When V2Mn5Co2Ga3 in Immm is calculated with r2SCAN meta-GGA, the modulus of rigidity is 78 GPa and the E-modulus is 190 GPa.